First-principles data

ωB97M-V//PBE0-D3(BJ) gives the gas-phase reaction V(NEt2)4 + NH3 → V(NH2)(NEt2)3 + HNEt2 (remark: not checked against measurements; the barrier from the reactants' complex may be much higher) a one-step activation enthalpy at 298 K relative to the separated reactants of 75.9 kJ mol⁻¹, a ΔG‡ (298 K, 1 bar), one step, relative to separated reactants of 130 kJ mol⁻¹, a ΔG‡ (500 K, 1 bar), one step, relative to separated reactants of 165 kJ mol⁻¹ and a ΔG‡ (700 K, 1 bar), one step, relative to separated reactants of 198 kJ mol⁻¹.

ωB97M-V/C-PCM//B3LYP-D4 predicts that the aqueous cleavage of the Sn-O bond of Sn(OH)3-OZn(OH)(H2O)2 (a cluster model of an oxide of In, Ga, Zn or Sn, such as IGZO or ITO) by H3PO4 (3 further explicit waters, etchant at 1 mol/L, a path on which the metal first binds the new group) (remark: this method missed its lab check; the metal has fewer neighbors than in many solids, so may react far more easily than its film; the metal may hold too few waters; ωB97M-V's barriers on metals are below measured ones; forms with a further bridge, which can be much lower, were left out) has a ΔG‡(25 °C, largest rise from reactants or any earlier minimum, incl. off-path) of 81.5 kJ mol⁻¹ and a log10 of the Eyring rate constant per bond (s⁻¹) at 25 °C and 1 M etchant of -1.5.

harmonic transition-state theory on RPBE//rev-vdW-DF2 predicts that dissociation of adsorbed RuH(PF$_3$)$_4$ into Ru(PF$_3$)$_4$* and H* on Al-terminated RuAl(100) (remark: only an estimate, as no saddle converged) has a log10 k$_{fwd}$ (s⁻¹) at 200 °C of 8.0, a log10 k$_{fwd}$ (s⁻¹) at 300 °C of 8.9, a log10 k$_{fwd}$ (s⁻¹) at 400 °C of 9.4 and a lg(k$_{rev}$/s⁻¹) at 300 °C, site-normalised, unit coverages of 6.4.

DFT-r2SCAN predicts that AlN (wurtzite), Ca content 8.33% and Si content 8.33% of cation sites ((0001) film at -3% biaxial strain, one quasi-random Al40Ca4Si4N48 cell, uniform polarization reversal through the layered hexagonal structure) (remark: not checked against measurements) has an energy of the switched state relative to the initial state, with the dopant sites unchanged of 1.0 meV per formula unit and a P$_s$ = ΔP/2 along the c axis of 146.7 μC cm⁻².

transition-state theory on rev-vdW-DF2//r²SCAN+rVV10 predicts that the reaction O-H* + MoCl5 → O-MoCl4* + HCl at a full inhibitor layer of butyl(dimethylamino)dimethylsilane (bound by SiMe2(nBu)(NMe2) + H* → SiC6H15* + C2H7N; 2.1 per nm²), less one molecule per cell, on a-SiO$_2$ (4.1 OH/nm²) (1.45 nm² cell, gas at 10 Pa) (remark: not checked against measurements; one patch of a glass that a learned potential made; the slab has a lower form; with estimated vibrations) has an Arrhenius E$_a$ of the reaction from the adsorbed state at 400 °C of 0.58 eV, a lg(k/s⁻¹) for the reaction starting from the adsorbed state, 400 °C of 7.2, a common logarithm of the rate coefficient for the reverse process (per second) at 400 °C of 6.5, a −k$_B$ d ln k$_{des}$/d(1/T) of the gaseous product at 400 °C of 0.23 eV, a log10 of the first-order rate constant for desorption of the gaseous product in s⁻¹ at 400 °C of 12.6 and a log10 γ (γ = reaction probability per collision) at 400 °C of -5.7.

r²SCAN+rVV10 gives a Sn atom (bonded to 4 N) of gaseous tetrakis(dimethylamido)tin (Sn(NMe2)4) (isolated molecule) a bonded Sn–N distance of 2.03 Å.

scalar-relativistic Hartree-Fock predicts that an isolated pair of neutral H and K atoms (lowest electronic state found, relative to the separate atoms) (remark: not checked against measurements) has an interatomic potential at 1.2 Å of 5.549 eV, an interatomic potential at 1.3 Å of 3.959 eV, an interatomic potential at 1.4 Å of 2.651 eV, an interatomic potential at 1.5 Å of 1.634 eV, an interatomic potential at 1.6 Å of 0.857 eV and an interatomic potential at 1.8 Å of -0.151 eV.

LAK on r²SCAN geometries predicts that an O atom (bonded to 1 In, 1 Ga and 1 Zn; 2.77 Å from the defect) at an O vacancy (charge 0; the missing O was bonded to 2 In, 1 Ga and 1 Zn; nearest metals Zn at 1.5 Å, In at 1.9 Å, Ga at 2.5 Å, In at 2.6 Å and Zn at 3.1 Å) in amorphous 2:1:2 indium-gallium-zinc oxide (remark: such values missed their lab check; a learned potential made the glass) has an oxygen-17 quadrupolar coupling C_Q of 4.65 MHz.

DFT-HSE06 predicts that the Zr interstitial ($\mathrm{Zr_{i}}$) in diamond-cubic Ge (Fd$\bar{3}$m) (in the lowest form on its migration path) (remark: the same calculation in r2SCAN missed its lab check) has a relaxation volume (charge state +2, electron reservoir at the VBM) of 23.8 Å³ and a defect relaxation volume in charge state +2 at E$_F$ = E$_{CBM}$ of 40.1 Å³.

DFT-HSE06 predicts that the O-vacancy pair (ON–VSi) in sinoite (Si$_2$N$_2$O) (in its lowest form at each charge) (remark: not checked against measurements) has a defect relaxation volume for q = 0 of -11.5 Å³.

PBE0-D3(BJ)/SMD//B3LYP-D4 with no outer waters predicts that [Ga(H$_2$O)$_6$]³⁺(aq) + C$_4$H$_4$O$_5$²⁻(aq) ⇌ [Ga(C$_4$H$_4$O$_5$)(H$_2$O)$_3$]⁺(aq) + 3 H$_2$O (ligand, in any protonation state: L-malate) (remark: the same calculation in ωB97M-V/SMD missed its lab check; the method's mean absolute error on like measurements is 8.8 log units) has a decadic logarithm of the complexation constant at 25 °C of 24.2.

PBEsol ΔSCF on r²SCAN+rVV10 geometries predicts that an O atom (bonded to C, and to Hf of the surface) of intact adsorbed acetic acid on HfO$_2$($\bar{1}$11) (monoclinic, hydroxylated, 2.3 terminal OH nm⁻² + 2.3 bridging OH nm⁻²) (coverage 0.76 per nm²) (remark: not checked against measurements; at best metastable, as a reacted form is lower) has an O 1s core-level shift (CLS) from the line of O bound to C in gas-phase AcOH of -0.80 eV.